Simulation summary

At the r2SCAN+rVV10 level, polar orthorhombic (Pca21) HfO2 with Ca on 6.25% of the cation sites and Nb on 12.5% of the cation sites (stress-free, one quasi-random Hf26Nb4Ca2O64 cell, lowest unconstrained path found for polarization reversal in 32 formula units) shows a V/N_cation at the transition state of 33.32 Å³ and a theoretical E_gap (at the transition state) of 3.34 eV. At the r2SCAN+rVV10 level, HfO₂:(Sc,W) in the polar Pca2₁ phase, on 6.25% and 3.12% of cation sites respectively (no applied stress, one quasirandom Hf₂₉Sc₂WO₆₄ supercell, single-domain homogeneous reversal, Pbcm-mediated, O crossing from one side of the cation planes to the other) shows a V/N_cation at the transition state of 32.20 Å³ and a theoretical E_gap (at the transition state) of 2.89 eV. According to r2SCAN+rVV10, polar Pca2₁ HfO₂ with cation-site Sc and anion-site H fractions of 6.25% and 3.12% respectively (unstressed, a single quasi-random Hf₃₀Sc₂O₆₂H₂ supercell, uniform P reversal in which polar and spacer layers trade places) (remark: another path to the same state is lower) has a V/N_cation at the transition state of 35.12 Å³ and a theoretical E_gap (at the transition state) of 5.06 eV. At the r2SCAN+rVV10 level, polar orthorhombic (Pca21) Hf0.5Zr0.5O2 with Sn on 6.25% of the cation sites ((111) film at +2% biaxial strain, one quasi-random Hf15Zr15Sn2O64 cell) shows a unit-cell volume per cation site of 34.33 Å³, an average anion off-centring along the polar direction, relative to the fluorite sites of 0.248 Å and a σin-plane, mean (+ tensile, − compressive) of 5.8 GPa. According to r2SCAN+rVV10, polar orthorhombic (Pca2_1) HfO₂, Gd on 12.5% of cation sites, Si on 6.25% of cation sites, compensating O vacancies on 3.12% of O sites (0 GPa, one Hf₂₆Gd₄Si₂O₆₂ quasirandom supercell, spatially uniform +P to −P switching, tetragonal pathway) (remark: the polar phase is strongly distorted; includes an atom's hop to another site; the tetragonal structure is distorted; 4f levels left out) has a V/N_cation at the transition state of 33.42 Å³ and a theoretical E_gap (at the transition state) of 4.24 eV. At the r2SCAN+rVV10 level, polar orthorhombic (Pca21) ZrO2 with Sc on 6.25% of the cation sites and V on 6.25% of the cation sites (stress-free, one quasi-random Zr28Sc2V2O64 cell, uniform polarization reversal with oxygen crossing the cation planes, through Pbcm) shows a V/N_cation at the transition state of 32.63 Å³ and a theoretical E_gap (at the transition state) of 2.16 eV. According to r2SCAN+rVV10, the P21/c monoclinic phase of HfO₂ with N dopants at 3.12% of anion sites and charge-neutralizing O vacancies at 1.56% of sites (Hf₃₂O₆₁N₂ supercell in its lowest-energy orientation, clamped to the -2% biaxially strained (001) plane of the polar phase) has a unit-cell volume per cation site of 33.36 Å³ and a σin-plane, mean (+ tensile, − compressive) of -10.3 GPa. According to r2SCAN+rVV10, layered hexagonal (held flat) AlN with Mg on 16.7% of the cation sites and Si on 16.7% of the cation sites (clamped to the wurtzite phase's (0001) plane at 0% biaxial strain, one quasi-random Al32Mg8Si8N48 cell) has a unit-cell volume per cation site of 18.69 Å³, an axial ratio of 1.426 and a σin-plane, mean (+ tensile, − compressive) of -30.1 GPa. According to r2SCAN+rVV10, antipolar orthorhombic (Pbca) HfO2 with Ba on 3.12% of the cation sites and Nb on 6.25% of the cation sites (stress-free, one quasi-random Hf29Nb2BaO64 cell) has a unit-cell volume per cation site of 33.22 Å³. According to r2SCAN+rVV10, polar orthorhombic (Pca21) Hf0.5Zr0.5O2 with Y on 3.12% of the cation sites and F on 1.56% of the anion sites (stress-free, one quasi-random Zr16Hf15YO63F cell, lowest unconstrained path found for polarization reversal in 32 formula units) has a V/N_cation at the transition state of 33.45 Å³ and a theoretical E_gap (at the transition state) of 4.62 eV. At the r2SCAN+rVV10 level, B3-type Al₀.₆₇Sc₀.₃₃N with cation-site occupancies of 4.17% Zn and 4.17% Si (cell and ions relaxed to zero stress, single Al₂₈Sc₁₆Si₂Zn₂N₄₈ SQS cell) shows a unit-cell volume per cation site of 23.22 Å³.